First-principles data

PBEsol gives beta-ZrSi (+2.4% uniaxial strain along [010]) a N(E) within ~0.2 eV of E_F of 0.285 states/eV per atom, a ⟨v_F⟩ of 5.146 10⁵ m/s, a ΔE vs. the undeformed cell of 9.326 meV/atom and an applied uniaxial stress (σ > 0 for tension) of 7.088 GPa. MACE-MPA-0 (machine-learned potential) gives CdZnTe2 (P-4m2) a softest optical mode frequency at q = 0 (negative if unstable) of 30.59 cm⁻¹.